Computed values

At the r2SCAN level, Ru migration by the vacancy mechanism in VN (P-6m2) (on N's site, paired with a vacancy of N) (remark: this method missed its lab check; an upper bound; a lower path may be missing) shows an activation energy of diffusion at a fixed vacancy concentration of 2.20 eV.

According to TASK on r2SCAN geometries, P63mc ZnO containing 2.6×10²¹ cm⁻³ of Al_Zn substitutional defects (6.25% of Zn sites) (periodic array of neutral dopants, at the undoped r2SCAN lattice, no spin-orbit coupling) (remark: the same calculation in HSE06 missed its lab check) has an optical effective mass along c (undoped host with as many electrons in rigid bands) of 0.545 m_e and an optical effective mass perpendicular to c (undoped host with as many electrons in rigid bands) of 0.567 m_e.

At the r2SCAN level, oxygen vacancy near the a-ZrO2/a-SiO2 interface (2.7 Å into the amorphous ZrO2 from interface 1, at a site bonded to 3 Zr) (remark: one site in one model; shallow levels aren't counted; includes a wider rearrangement of the stack; a lower structure may be missing) shows a stable charge with the Fermi level at the VBM of amorphous ZrO2 of 2 e and a stable charge with the Fermi level at the CBM of amorphous ZrO2 of 0.00 e.

According to transition-state theory on ωB97M-V//r2SCAN+rVV10, the reaction MoCl4* + H2 → MoHCl3* + HCl on hydroxylated monoclinic ZrO2(-111), with 4.5 bridging OH per nm², carrying the product of MoCl5 → MoCl4* + Cl* (1.33 nm² cell, gas at 10 Pa) (remark: not checked against measurements; an unconfirmed saddle; the precursor's own reaction is doubtful; the reference surface relaxed to a lower form; with estimated vibrations) has a Arrhenius activation energy of the reaction from the adsorbed state (250 °C) of 1.79 eV, a log10 of the rate constant of the reaction from the adsorbed state in s⁻¹ (250 °C) of -4.8 and a log10 of the reaction probability per collision (250 °C) of -18.4.